Relaxed structures from a DFT study of interstitial Si in BiSbTe3 (P2/m)

They can include metastable forms and reference structures, such as a clean host or a free molecule. Learned potentials proposed many of the starting structures, and made any amorphous part.

A periodic cell (Bi10Sb10SiTe30, charge +2), relaxed in r2SCAN+rVV10:
51
Lattice="-7.5259 8.6777 0.0044 5.0161 4.3389 10.3884 2.5098 8.6777 -10.3928" pbc="T T T"
Sb 1.259 10.79 -8.656
Bi -2.561 12.988 -8.322
Te 0.076 8.739 -6.715
Te 3.64 10.81 -6.702
Te 0.11 12.881 -6.746
Te -3.758 15.188 -6.55
Si 1.244 10.826 -5.142
Te -1.225 6.506 -3.708
Te -1.257 15.185 -3.72
Te -1.129 10.882 -3.566
Te 2.44 12.949 -3.564
Te -5.112 13.066 -3.637
Te 2.409 8.808 -3.525
Sb -6.256 10.823 -1.97
Bi 5.118 12.985 -1.963
Sb 1.166 15.161 -2.01
Sb 1.172 6.454 -1.939
Bi -2.515 8.625 -1.927
Bi -2.575 13.064 -1.917
Bi -2.443 17.383 -1.938
Sb 1.255 10.896 -1.621
Te 0.012 4.35 -0.003
Te -3.739 6.493 0.036
Te 3.705 15.168 -0.001
Te 3.741 6.521 0.086
Te -0.005 8.661 0.125
Te -3.759 10.848 0.063
Te 3.825 10.863 0.115
Te -0.057 13.071 0.134
Te 0.003 17.357 0.065
Bi -4.95 8.634 2.047
Bi 2.517 4.387 2.054
Sb -1.171 6.558 2.057
Bi 2.515 8.729 2.135
Sb 6.376 10.849 2.1
Sb -1.266 10.87 2.09
Bi 2.409 13.049 2.082
Sb -1.28 15.22 2.103
Te 1.226 6.509 3.829
Te -2.41 8.629 3.761
Te 5.132 8.74 3.785
Te 1.197 10.873 3.847
Te -2.453 13.017 3.782
Te 1.194 15.212 3.839
Te 3.822 6.484 6.664
Te -0.106 8.609 6.721
Te -3.703 10.823 6.674
Te -0.056 13.013 6.732
Bi 2.507 8.628 8.38
Sb -1.227 10.808 8.403
Te -2.447 12.961 10.375

A periodic cell (Bi10Sb10SiTe30), relaxed in r2SCAN+rVV10:
51
Lattice="-7.5259 8.6777 0.0044 5.0161 4.3389 10.3884 2.5098 8.6777 -10.3928" pbc="T T T"
Sb 1.265 10.779 -8.622
Bi -2.574 13.034 -8.273
Te 0.131 8.77 -6.67
Te 3.659 10.845 -6.667
Te 0.094 12.92 -6.709
Te -3.807 15.232 -6.536
Si 1.245 10.833 -5.138
Te -1.214 6.514 -3.714
Te -1.206 15.143 -3.73
Te 2.426 8.77 -3.564
Te -1.15 10.844 -3.606
Te 2.382 12.905 -3.607
Te -5.094 13.016 -3.626
Sb 1.205 6.452 -1.971
Bi 5.028 12.988 -2.009
Bi -2.433 17.338 -1.988
Bi -2.513 8.63 -1.916
Sb -6.277 10.814 -1.94
Bi -2.508 13.035 -1.939
Sb 1.172 15.281 -1.909
Sb 1.253 10.913 -1.657
Te 0.001 4.377 0.025
Te 3.717 15.187 0.019
Te 0.014 21.658 0.01
Te -3.775 6.485 0.062
Te 3.78 6.534 0.058
Te 0.004 8.633 0.101
Te -3.758 10.849 0.064
Te 3.811 10.842 0.097
Te -0.01 13.049 0.108
Te 0.006 17.35 0.056
Bi 2.516 4.386 2.044
Sb 6.364 10.743 2.014
Sb -1.238 15.169 2.036
Sb -1.204 6.563 2.082
Bi -5.014 8.662 2.066
Bi 2.523 8.696 2.106
Sb -1.245 10.876 2.067
Bi 2.5 13.043 2.126
Te 5.15 8.709 3.724
Te 1.213 6.501 3.836
Te -2.428 8.677 3.754
Te 1.218 10.855 3.836
Te -2.453 13.004 3.757
Te 1.184 15.18 3.835
Te 3.804 6.497 6.675
Te -3.69 10.854 6.675
Te -0.128 8.644 6.777
Te -0.055 13.028 6.756
Bi 2.496 8.656 8.408
Sb -1.269 10.862 8.468

A periodic cell (Bi20Sb20SiTe60, charge +1, atomic moments summing to 0.5 μB), relaxed in r2SCAN+rVV10:
101
Lattice="10.0357 4.3389 -10.3972 -2.5098 13.0166 10.3928 12.5419 4.3389 10.384" pbc="T T T"
Te 7.614 4.441 -6.798
Te 11.181 6.494 -6.762
Si 8.766 6.497 -5.201
Te 13.88 6.496 -3.742
Te 9.944 4.423 -3.591
Te 6.378 6.522 -3.637
Te 9.945 8.575 -3.608
Bi 5.021 4.295 -1.967
Sb 16.311 6.509 -1.997
Bi 12.58 8.644 -2.02
Sb 8.73 10.905 -1.975
Sb 8.768 6.524 -1.692
Te 3.754 2.147 -0.01
Te 3.771 6.53 0.008
Te 15.051 8.678 -0.009
Te 11.275 10.839 -0.006
Te 7.526 13.015 -0.005
Te 15.04 13.009 -0.016
Te 11.287 15.167 -0.015
Te 7.515 4.311 0.07
Te 11.316 6.511 0.056
Te 7.513 8.72 0.06
Sb 21.338 10.832 1.673
Bi 2.503 4.38 1.965
Sb 6.282 6.503 2.028
Sb 13.829 6.519 2.04
Bi 2.496 8.689 2.04
Bi 17.519 8.713 1.998
Sb 13.793 10.847 1.979
Sb 6.276 10.854 2.035
Bi 10.027 12.999 2.03
Bi 17.501 13.019 1.98
Sb 6.324 15.122 1.959
Sb 13.803 15.173 1.988
Bi 10.02 17.288 1.983
Bi 10.027 4.328 2.072
Bi 10.032 8.689 2.066
Te 20.159 12.932 3.575
Te 5.048 4.318 3.681
Te 1.184 6.498 3.735
Te 5.076 8.677 3.705
Te 12.621 8.677 3.709
Te 16.224 10.86 3.724
Te 5.085 13.043 3.697
Te 12.612 13.005 3.681
Te 8.717 15.17 3.745
Te 16.243 15.169 3.726
Te 12.574 17.312 3.679
Te 8.716 6.504 3.778
Te 16.269 6.526 3.761
Te 8.713 10.853 3.776
Te 3.798 6.491 6.618
Te 11.351 6.513 6.603
Te 3.825 10.837 6.634
Te 11.358 10.884 6.621
Te 18.875 15.199 6.628
Te 7.447 4.34 6.671
Te -0.069 8.652 6.689
Te 7.441 8.691 6.676
Te 15.019 8.699 6.701
Te 7.447 13.038 6.718
Te 15.019 13.06 6.698
Te 3.831 15.196 6.656
Te 11.35 15.202 6.65
Te 14.982 17.367 6.694
Bi 10.035 4.328 8.315
Sb 6.237 6.498 8.341
Bi 2.506 8.652 8.336
Bi 10.04 8.691 8.309
Bi 17.568 17.373 8.344
Sb 13.784 6.514 8.353
Sb -1.259 10.839 8.353
Sb 6.254 10.837 8.39
Sb 13.801 10.876 8.356
Bi 2.519 13.005 8.35
Bi 10.034 13.023 8.37
Bi 17.571 13.087 8.398
Sb 6.23 15.15 8.425
Sb 13.79 15.2 8.387
Bi 10.095 17.353 8.397
Te 8.751 6.506 10.322
Te 12.552 8.707 10.312
Te 8.775 10.842 10.366
Te 5.014 13.018 10.382
Te 12.543 13.016 10.393
Te 8.781 15.194 10.409
Te 16.305 15.205 10.39
Te 12.552 17.363 10.39
Te 16.317 19.532 10.381
Sb 11.327 10.884 12.348
Bi 7.522 13.012 12.405
Sb 3.757 15.158 12.419
Sb 11.302 15.197 12.384
Bi 15.051 17.381 12.439
Te 10.11 12.995 14.055
Te 13.732 15.196 14.14
Te 10.117 17.344 14.098
Te 6.198 15.153 14.155
Te 8.845 15.181 16.997
Te 12.481 17.357 17.068
Te 10.045 17.313 20.713

A periodic cell (Bi20Sb20SiTe60, charge +2), relaxed in r2SCAN+rVV10:
101
Lattice="10.0357 4.3389 -10.3972 -2.5098 13.0166 10.3928 12.5419 4.3389 10.384" pbc="T T T"
Te 7.589 4.365 -6.666
Te 11.218 6.517 -6.626
Te 13.907 6.543 -3.792
Te 9.975 4.365 -3.717
Te 6.332 6.534 -3.746
Te 9.961 8.694 -3.675
Bi 5.022 4.347 -2.048
Sb 8.759 6.524 -1.987
Sb 16.302 6.596 -1.991
Bi 12.565 8.694 -2.048
Sb 8.842 10.854 -1.923
Te 3.756 2.167 -0.002
Te 7.521 4.335 -0.029
Te 3.752 6.506 -0.004
Te 11.298 6.512 -0.005
Te 7.529 8.683 0.022
Te 15.064 8.687 -0.017
Te 11.296 10.851 -0.005
Te 7.518 17.349 0.013
Te 7.589 13.023 0.081
Sb 13.767 15.22 1.938
Bi 2.487 4.32 2.046
Bi 10.046 4.369 1.971
Sb 6.291 6.495 1.981
Sb 13.81 6.528 1.997
Bi 10.028 8.672 2.041
Sb 21.343 10.821 1.983
Sb 13.83 10.878 2.039
Bi 17.576 13.009 1.984
Bi 10.005 17.358 2.04
Bi 2.457 8.633 2.09
Bi 17.534 8.701 2.092
Sb 6.288 10.824 2.064
Bi 10.044 13.011 2.105
Sb 6.29 15.193 2.058
Te 16.279 15.265 3.649
Te 5.091 4.323 3.669
Te 8.717 6.487 3.741
Te 5.074 8.653 3.708
Te 12.615 8.694 3.698
Te 5.082 13.018 3.735
Te 12.658 13.05 3.709
Te 20.134 13.01 3.676
Te 12.613 17.367 3.663
Te 1.142 6.474 3.782
Te 16.22 6.53 3.789
Te 8.73 10.835 3.798
Te 16.243 10.904 3.779
Te 8.727 15.201 3.797
Te 3.832 6.501 6.621
Te 11.347 6.451 6.599
Te 3.813 10.833 6.588
Te 11.372 10.828 6.588
Te 3.811 15.2 6.588
Te 11.398 15.199 6.613
Te 7.459 4.343 6.701
Te -0.07 8.667 6.723
Te 7.461 8.651 6.658
Te 14.975 8.665 6.681
Te 7.46 13.016 6.651
Te 14.989 13.003 6.718
Te 18.846 15.251 6.733
Te 15.098 17.355 6.783
Sb 13.765 6.475 8.333
Bi 2.538 8.676 8.347
Bi 10.056 8.656 8.285
Sb 6.252 10.841 8.325
Bi 2.498 13.023 8.28
Bi 10.061 13.017 8.286
Sb 6.252 15.21 8.321
Bi 10.08 17.402 8.294
Bi 10.011 4.354 8.404
Sb 6.246 6.533 8.396
Sb 13.779 10.834 8.381
Bi 17.539 12.984 8.412
Sb 13.775 15.118 8.44
Sb -1.225 10.811 8.452
Bi 17.559 17.334 8.684
Te 8.807 10.806 10.309
Te 4.951 13.011 10.303
Te 8.806 15.229 10.302
Te 8.778 6.509 10.387
Te 5.025 8.685 10.373
Te 12.529 8.672 10.398
Te 1.255 10.849 10.393
Te 12.541 13.021 10.359
Te 12.54 17.352 10.415
Te 16.276 15.146 10.468
Te 16.274 19.566 10.461
Bi 7.519 13.04 12.083
Sb 3.704 15.181 12.309
Sb 11.31 15.269 12.321
Sb 11.295 10.748 12.352
Bi 15.024 17.357 12.486
Te 9.979 13.016 13.988
Te 6.242 15.122 14.039
Te 10.092 17.373 14.05
Te 13.684 15.176 14.156
Si 7.563 13.014 15.577
Te 8.808 15.11 17.126
Te 12.425 17.323 17.061

A periodic cell (Bi20Sb20SiTe60, charge +4), relaxed in r2SCAN+rVV10:
101
Lattice="10.0357 4.3389 -10.3972 -2.5098 13.0166 10.3928 12.5419 4.3389 10.384" pbc="T T T"
Te 10.048 4.351 -10.35
Te 7.601 4.311 -6.628
Te 11.215 6.494 -6.561
Te 6.33 6.508 -3.754
Te 13.868 6.525 -3.775
Te 9.967 4.348 -3.704
Te 9.962 8.688 -3.684
Bi 5.004 4.359 -2.07
Bi 12.548 8.721 -2.078
Sb 8.758 6.529 -2.013
Sb 16.306 6.515 -2.049
Sb 8.76 10.844 -1.956
Te 7.492 4.343 -0.017
Te 3.737 6.478 0.029
Te 11.298 6.542 -0.011
Te 7.522 8.677 0.023
Te 11.306 10.859 0.016
Te 7.537 13.015 0.038
Te 11.34 15.198 0.032
Te 3.754 2.16 0.072
Te 15.062 8.71 0.05
Sb 13.911 6.76 1.839
Bi 9.975 4.444 1.857
Sb 6.263 6.518 1.994
Bi 10.025 8.704 2.047
Sb 13.811 10.933 2.028
Sb 6.266 15.159 2.032
Bi 2.509 4.331 2.126
Bi 2.471 8.603 2.109
Bi 17.59 8.705 2.096
Sb 6.272 10.825 2.053
Sb 21.341 10.77 2.071
Bi 10.018 13.005 2.078
Bi 17.526 13.037 2.13
Sb 13.845 15.197 2.114
Bi 9.965 17.313 2.13
Te 5.106 4.315 3.692
Te 8.708 6.51 3.725
Te 5.079 8.666 3.726
Te 12.636 8.729 3.674
Te 5.072 13.012 3.732
Te 20.156 12.998 3.703
Te 12.604 17.39 3.7
Te 1.145 6.471 3.798
Te 16.225 6.553 3.75
Te 8.711 10.848 3.79
Te 16.238 10.869 3.809
Te 12.61 13.044 3.751
Te 8.684 15.152 3.816
Te 16.258 15.242 3.787
Te 3.836 6.53 6.617
Te 11.312 6.478 6.625
Te 3.829 10.842 6.63
Te 11.362 10.838 6.61
Te 3.818 15.198 6.616
Te 11.343 15.185 6.617
Te 7.455 4.359 6.734
Te 7.483 8.689 6.669
Te 14.962 8.661 6.674
Te 7.453 13.013 6.681
Te 14.985 13.012 6.708
Te 18.86 15.166 6.684
Te 14.969 17.332 6.725
Te -0.049 8.684 6.768
Sb 13.725 6.396 8.231
Sb 6.267 6.626 8.347
Bi 10.065 8.702 8.323
Sb 13.814 10.851 8.336
Bi 2.547 13.021 8.3
Bi 10.04 13.025 8.333
Bi 10.047 17.377 8.323
Bi 2.548 8.666 8.404
Sb 6.245 10.887 8.377
Bi 17.572 12.988 8.4
Sb 6.266 15.207 8.357
Sb 13.744 15.17 8.391
Bi 17.462 17.182 8.508
Bi 9.911 4.461 8.561
Sb -1.047 10.782 8.624
Te 8.755 6.571 10.431
Te 5.039 8.694 10.415
Te 8.784 10.819 10.392
Te 4.998 13.004 10.372
Te 12.536 13.001 10.407
Te 16.263 15.136 10.432
Te 8.782 15.188 10.351
Te 12.541 17.361 10.404
Te 16.288 19.533 10.422
Te 12.551 8.645 10.458
Sb 11.374 10.598 12.229
Bi 7.497 12.974 12.243
Sb 3.548 15.184 12.2
Sb 11.398 15.188 12.195
Bi 15.03 17.358 12.477
Te 10.024 13.118 14.099
Te 13.708 15.177 14.13
Te 10.024 17.273 14.086
Te 6.378 15.196 14.178
Si 8.813 15.199 14.886
Te 12.48 17.306 17.075
Te 8.856 15.189 17.382

A periodic cell (Bi20Sb20SiTe60), relaxed in r2SCAN+rVV10:
101
Lattice="10.0357 4.3389 -10.3972 -2.5098 13.0166 10.3928 12.5419 4.3389 10.384" pbc="T T T"
Te 7.352 4.207 -6.571
Si 10.681 5.519 -6.362
Te 11.905 7.598 -5.888
Te 10.08 4.552 -3.991
Te 6.311 6.529 -3.776
Te 14.119 6.512 -3.686
Te 9.877 8.892 -3.626
Bi 12.605 8.739 -2.054
Bi 5.025 4.305 -1.993
Sb 8.72 6.683 -2.047
Sb 8.733 10.95 -1.961
Sb 16.412 6.465 -1.946
Te 11.301 6.502 -0.062
Te 3.837 6.598 -0.075
Te 7.556 8.712 -0.08
Te 11.323 10.826 -0.061
Te 3.768 2.138 0.015
Te 7.561 4.344 -0.041
Te 15.028 8.672 -0.047
Te 7.564 17.361 0.041
Te 7.508 13.111 0.083
Bi 2.602 4.471 1.857
Sb 6.38 6.528 1.936
Sb 13.785 6.492 1.938
Sb 13.844 10.835 1.95
Sb 6.269 15.12 1.94
Bi 10.058 4.334 1.975
Bi 10.061 8.651 1.967
Bi 17.491 8.668 1.994
Bi 2.53 8.783 1.965
Sb 6.278 10.854 2.032
Bi 10.041 12.955 2.004
Bi 17.596 13.009 2.015
Sb 13.797 15.153 2.073
Bi 9.897 17.21 2.298
Sb 21.256 10.613 2.399
Te 5.183 4.439 3.578
Te 1.262 6.645 3.622
Te 12.626 8.687 3.649
Te 8.765 6.516 3.718
Te 16.208 6.507 3.719
Te 5.104 8.678 3.661
Te 8.744 10.805 3.734
Te 16.232 10.863 3.732
Te 5.076 12.989 3.691
Te 12.644 13.012 3.687
Te 20.177 13.03 3.74
Te 16.291 15.213 3.742
Te 12.639 17.383 3.711
Te 8.759 14.956 3.838
Te 3.854 6.512 6.621
Te 11.385 6.513 6.632
Te 3.844 10.828 6.617
Te 11.378 10.826 6.628
Te 11.406 15.175 6.591
Te 18.906 15.273 6.588
Te 7.513 4.329 6.735
Te 7.489 8.636 6.68
Te -0.055 8.713 6.714
Te 14.994 8.652 6.711
Te 7.457 12.95 6.686
Te 14.988 13.019 6.657
Te 3.811 15.13 6.654
Te 15.046 17.372 6.675
Bi 10.068 13.013 8.332
Bi 17.565 13.083 8.252
Sb 13.837 15.172 8.345
Bi 10.131 17.392 8.259
Bi 17.607 17.409 8.307
Bi 10.107 4.364 8.378
Sb 6.326 6.493 8.436
Sb 13.809 6.497 8.412
Bi 2.518 8.691 8.354
Bi 10.061 8.666 8.362
Sb 6.282 10.768 8.362
Sb 13.779 10.789 8.425
Bi 2.481 12.961 8.359
Sb 6.191 15.01 8.419
Sb -1.253 10.903 8.469
Te 5.074 13.065 10.296
Te 8.81 15.199 10.343
Te 16.358 15.262 10.321
Te 8.76 6.509 10.367
Te 5.051 8.694 10.406
Te 12.561 8.66 10.383
Te 1.295 10.827 10.395
Te 8.8 10.851 10.365
Te 12.557 13.025 10.351
Te 12.539 17.346 10.352
Te 16.425 19.545 10.467
Sb 11.353 10.831 12.329
Bi 7.57 13.031 12.415
Sb 3.799 15.233 12.354
Sb 11.292 15.175 12.351
Bi 15.032 17.364 12.393
Te 10.112 17.363 14.05
Te 10.137 13.026 14.055
Te 6.241 15.209 14.118
Te 13.733 15.215 14.118
Te 8.903 15.239 17.017
Te 12.476 17.35 17.084

A periodic cell (Bi20Sb20SiTe60, charge +3, atomic moments summing to 0.6 μB), relaxed in r2SCAN+rVV10:
101
Lattice="10.0357 4.3389 -10.3972 -2.5098 13.0166 10.3928 12.5419 4.3389 10.384" pbc="T T T"
Te 10.052 4.35 -10.369
Te 7.603 4.322 -6.667
Te 11.222 6.495 -6.603
Te 6.339 6.502 -3.776
Te 13.877 6.525 -3.79
Te 9.974 4.345 -3.723
Te 9.968 8.686 -3.701
Bi 5.016 4.344 -2.085
Bi 12.555 8.713 -2.082
Sb 8.768 6.519 -2.025
Sb 16.305 6.516 -2.045
Sb 8.769 10.841 -1.975
Te 3.769 2.156 0.034
Te 7.496 4.335 -0.043
Te 3.747 6.477 -0.005
Te 11.307 6.537 -0.041
Te 7.525 8.672 -0.001
Te 15.06 8.7 0.02
Te 11.308 10.857 -0.005
Te 7.54 13.007 0.024
Bi 9.985 4.426 1.848
Sb 13.899 6.704 1.873
Sb 6.272 6.508 1.974
Bi 10.028 8.693 2.012
Sb 6.282 10.823 2.018
Sb 21.351 10.784 2.026
Sb 13.816 10.915 2.003
Sb 6.275 15.158 2.011
Bi 2.514 4.318 2.07
Bi 2.478 8.598 2.08
Bi 17.581 8.702 2.063
Bi 10.02 13 2.052
Bi 17.529 13.041 2.1
Sb 13.848 15.194 2.077
Bi 9.982 17.32 2.088
Te 5.103 4.312 3.669
Te 8.714 6.502 3.704
Te 16.231 6.541 3.735
Te 5.082 8.659 3.698
Te 12.632 8.713 3.653
Te 5.08 13.008 3.704
Te 12.614 13.037 3.72
Te 20.155 13.002 3.682
Te 12.611 17.383 3.682
Te 1.156 6.462 3.773
Te 8.713 10.837 3.76
Te 16.239 10.869 3.783
Te 8.697 15.157 3.786
Te 16.258 15.239 3.764
Te 3.842 6.528 6.597
Te 11.334 6.47 6.613
Te 3.84 10.836 6.605
Te 11.369 10.837 6.586
Te 3.831 15.189 6.59
Te 11.354 15.179 6.597
Te 7.463 4.357 6.713
Te -0.046 8.686 6.749
Te 7.475 8.676 6.663
Te 14.97 8.657 6.652
Te 7.462 13.006 6.666
Te 14.99 13.008 6.685
Te 18.87 15.174 6.664
Te 14.976 17.338 6.712
Sb 13.751 6.428 8.262
Bi 10.069 8.698 8.3
Sb 13.813 10.843 8.331
Bi 2.558 13.018 8.289
Bi 10.048 13.015 8.312
Sb 6.271 15.196 8.341
Bi 10.055 17.373 8.305
Sb 6.258 6.587 8.354
Bi 2.556 8.666 8.372
Sb 6.258 10.867 8.363
Bi 17.576 12.984 8.364
Sb 13.75 15.167 8.375
Bi 9.927 4.463 8.526
Bi 17.468 17.185 8.496
Sb -1.05 10.8 8.594
Te 8.788 15.183 10.331
Te 8.757 6.566 10.411
Te 5.039 8.691 10.395
Te 12.552 8.65 10.415
Te 8.796 10.814 10.361
Te 1.311 10.854 10.411
Te 5 13.004 10.351
Te 12.545 12.988 10.373
Te 16.266 15.128 10.415
Te 12.549 17.361 10.375
Te 16.294 19.533 10.404
Bi 7.505 12.972 12.232
Sb 3.604 15.179 12.238
Sb 11.396 15.179 12.193
Sb 11.369 10.638 12.261
Bi 15.038 17.353 12.444
Te 10.053 13.076 14.043
Te 10.053 17.299 14.03
Te 6.333 15.189 14.113
Te 13.715 15.169 14.106
Si 8.814 15.19 14.864
Te 12.48 17.303 17.071
Te 8.857 15.176 17.381

A periodic cell (Bi20Sb20SiTe60, charge +2), relaxed in r2SCAN+rVV10:
101
Lattice="10.0357 4.3389 -10.3972 -2.5098 13.0166 10.3928 12.5419 4.3389 10.384" pbc="T T T"
Te 7.59 4.351 -6.689
Te 11.224 6.496 -6.647
Te 9.992 4.371 -3.705
Te 6.333 6.522 -3.74
Te 13.858 6.528 -3.739
Te 9.959 8.674 -3.694
Bi 5.016 4.35 -2.014
Sb 8.769 6.544 -1.999
Bi 12.532 8.709 -2.029
Sb 8.779 10.851 -1.982
Sb 16.218 6.596 -1.907
Te 3.76 2.162 -0.017
Te 7.53 4.346 0.016
Te 3.765 6.517 0.029
Te 11.289 6.535 0.012
Te 7.533 8.687 0.018
Te 15.051 8.682 -0.016
Te 22.567 8.674 -0.01
Te 18.812 10.827 -0.007
Te 11.294 10.866 0.001
Te 7.523 13.02 0.002
Sb 13.822 15.215 1.671
Bi 2.508 4.326 2.024
Bi 10.025 4.362 2.048
Sb 6.288 6.521 2.008
Bi 17.551 8.656 2.036
Sb 13.813 10.849 2.015
Sb 21.329 10.818 1.998
Bi 17.562 12.927 1.969
Bi 10.007 13.039 2.02
Sb 6.263 15.182 2.01
Bi 9.951 17.346 1.98
Sb 13.795 6.523 2.066
Bi 2.496 8.657 2.1
Bi 10.029 8.702 2.06
Sb 6.301 10.847 2.07
Te 12.648 13.076 3.606
Te 16.202 15.198 3.624
Te 12.656 17.294 3.578
Te 5.094 4.333 3.679
Te 5.096 8.678 3.733
Te 12.605 8.724 3.728
Te 5.094 13.035 3.733
Te 20.105 12.988 3.696
Te 8.703 15.197 3.748
Te 1.177 6.473 3.788
Te 8.717 6.525 3.772
Te 16.235 6.533 3.797
Te 8.739 10.877 3.787
Te 16.24 10.854 3.756
Si 13.88 15.318 5.225
Te 3.827 6.492 6.599
Te 11.346 6.491 6.626
Te 3.831 10.846 6.598
Te 3.838 15.219 6.617
Te 18.894 15.176 6.649
Te 7.441 4.306 6.686
Te -0.082 8.66 6.679
Te 7.473 8.672 6.66
Te 14.973 8.689 6.718
Te 11.357 10.846 6.66
Te 7.489 13.034 6.69
Te 14.947 13.1 6.809
Te 11.406 15.199 6.754
Te 14.938 17.294 6.816
Bi 10.023 4.308 8.318
Sb 6.262 6.517 8.322
Bi 2.518 8.676 8.314
Bi 10.043 8.665 8.344
Sb -1.281 10.846 8.335
Sb 6.265 10.85 8.348
Bi 2.521 13.036 8.306
Sb 6.285 15.227 8.341
Sb 13.782 6.497 8.387
Bi 10.027 12.971 8.419
Bi 17.608 13.023 8.393
Bi 17.624 17.317 8.401
Bi 10.037 17.43 8.393
Sb 13.744 10.79 8.457
Sb 13.771 15.169 8.731
Te 5.035 8.647 10.325
Te 1.225 10.848 10.331
Te 5.033 13.046 10.326
Te 12.54 8.679 10.378
Te 8.774 10.84 10.379
Te 8.787 15.207 10.405
Te 16.296 19.518 10.402
Te 12.522 12.988 10.468
Te 16.329 15.187 10.461
Te 12.514 17.399 10.472
Sb 3.821 15.258 12.334
Sb 11.276 10.809 12.441
Bi 7.542 13.086 12.361
Sb 11.294 15.188 12.451
Bi 15.036 17.364 12.478
Te 10.072 13.007 14.098
Te 6.202 15.196 14.13
Te 10.086 17.373 14.124
Te 13.727 15.188 14.194
Te 8.817 15.152 17.006
Te 12.463 17.357 17.057

A periodic cell (Bi10Sb10SiTe30, charge +2), relaxed in r2SCAN+rVV10:
51
Lattice="-7.5259 8.6777 0.0044 5.0161 4.3389 10.3884 2.5098 8.6777 -10.3928" pbc="T T T"
Te 2.452 8.735 -10.322
Sb 1.228 10.882 -8.349
Bi -2.505 13.068 -8.319
Te 0.055 8.678 -6.672
Te 0.109 13.081 -6.667
Te 3.7 10.871 -6.616
Te -3.819 15.214 -6.607
Te -1.196 6.479 -3.783
Te -1.197 10.82 -3.793
Te -1.225 15.188 -3.776
Te 2.451 8.675 -3.725
Te -5.124 12.951 -3.735
Te 2.41 13.061 -3.704
Sb 1.281 6.468 -2.052
Sb -6.36 10.821 -2.079
Bi -2.508 12.967 -2.08
Bi -2.41 8.647 -2.024
Sb 1.263 10.82 -2.038
Bi 4.95 13.061 -1.985
Sb 1.173 15.137 -2.007
Bi -2.517 17.304 -1.993
Te 0.06 8.619 -0.081
Te -3.823 10.832 -0.065
Te 0.006 13.03 -0.067
Te 0 4.341 0.011
Te 3.761 10.845 -0.006
Te -3.739 15.165 -0.029
Te 3.735 15.198 0.022
Te -3.702 6.524 0.058
Te -0.008 17.342 0.063
Sb -1.251 10.79 1.661
Bi 2.451 4.31 2.004
Sb -1.148 6.506 2.038
Bi 2.572 8.629 1.978
Bi -5.121 8.714 2.018
Sb 6.258 10.874 2.027
Bi 2.515 13.065 1.989
Sb -1.17 15.236 1.994
Te -2.439 8.744 3.609
Te 1.123 10.809 3.625
Te -2.403 12.877 3.58
Te 5.114 8.631 3.694
Te 1.255 6.507 3.776
Te 1.226 15.186 3.765
Si -1.274 10.818 5.168
Te 3.756 6.505 6.603
Te -0.101 8.808 6.807
Te -3.643 10.881 6.763
Te -0.074 12.95 6.766
Bi 2.572 8.703 8.389
Sb -1.259 10.9 8.707

A periodic cell (Bi20Sb20SiTe60, charge +2), relaxed in r2SCAN+rVV10:
101
Lattice="10.0357 4.3389 -10.3972 -2.5098 13.0166 10.3928 12.5419 4.3389 10.384" pbc="T T T"
Te 10.013 4.378 -10.32
Te 7.579 4.353 -6.662
Te 11.22 6.531 -6.598
Te 6.332 6.492 -3.771
Te 13.876 6.547 -3.79
Te 9.955 4.342 -3.733
Te 9.957 8.687 -3.679
Bi 5.016 4.312 -2.069
Sb 16.321 6.55 -2.062
Sb 8.764 6.498 -2.009
Bi 12.543 8.691 -2.026
Sb 8.723 10.782 -1.939
Te 3.756 2.157 0.005
Te 7.518 4.333 -0.013
Te 3.761 6.484 -0.009
Te 11.287 6.5 -0.031
Te 7.523 8.676 -0.017
Te 15.056 8.681 0.004
Te 11.292 10.858 0.017
Te 7.507 12.987 0.073
Te 11.315 15.188 0.066
Sb 13.856 6.576 1.923
Bi 2.508 4.314 2.033
Bi 9.972 4.332 1.981
Sb 6.28 6.477 2
Bi 2.506 8.597 1.985
Bi 10.036 8.667 2.012
Bi 17.553 8.699 2.038
Sb 6.258 10.808 2.046
Sb 13.814 10.862 1.995
Sb 21.327 10.855 2.055
Bi 10.021 12.996 2.089
Bi 17.564 13.049 2.057
Sb 6.278 15.185 2.055
Sb 13.826 15.189 2.054
Bi 10.023 17.363 2.083
Te 5.086 4.351 3.697
Te 1.19 6.503 3.745
Te 8.718 6.497 3.738
Te 16.238 6.516 3.722
Te 5.056 8.647 3.7
Te 12.622 8.671 3.665
Te 5.052 13.003 3.702
Te 12.624 13.017 3.719
Te 20.143 13.061 3.703
Te 12.624 17.375 3.717
Te 8.702 10.812 3.776
Te 16.247 10.868 3.757
Te 8.712 15.188 3.8
Te 16.267 15.224 3.771
Te 3.824 6.524 6.646
Te 11.355 6.514 6.638
Te 3.838 10.84 6.648
Te 11.358 10.826 6.585
Te 14.999 13.003 6.649
Te 3.801 15.154 6.607
Te 11.358 15.186 6.578
Te 18.882 15.181 6.648
Te 7.488 4.372 6.683
Te 14.981 8.635 6.665
Te 7.458 8.672 6.687
Te 7.444 13 6.661
Te 15.016 17.37 6.676
Te -0.11 8.753 6.814
Sb 13.795 10.839 8.315
Bi 10.046 13.011 8.294
Bi 17.567 12.998 8.334
Sb 6.241 15.187 8.323
Sb 13.792 15.189 8.323
Bi 10.047 17.379 8.288
Bi 10.036 4.425 8.401
Sb 6.264 6.545 8.382
Sb 13.752 6.539 8.422
Bi 2.574 8.689 8.405
Bi 10.037 8.704 8.351
Sb 6.274 10.854 8.389
Bi 2.546 12.99 8.385
Bi 17.549 17.298 8.414
Sb -1.28 10.826 8.725
Te 12.566 12.979 10.303
Te 8.755 15.188 10.312
Te 12.563 17.389 10.305
Te 8.781 6.535 10.392
Te 5.025 8.685 10.395
Te 12.542 8.68 10.386
Te 8.788 10.862 10.378
Te 5.017 13.019 10.389
Te 16.297 15.173 10.368
Te 16.313 19.541 10.397
Sb 11.313 15.21 12.042
Sb 11.347 10.806 12.333
Bi 15.061 17.415 12.35
Bi 7.479 13.05 12.386
Sb 3.759 15.185 12.386
Te 10.15 13.089 13.972
Te 13.683 15.185 14.016
Te 10.141 17.28 13.962
Te 6.194 15.198 14.129
Si 11.275 15.168 15.567
Te 8.889 15.188 17.147
Te 12.427 17.29 17.185
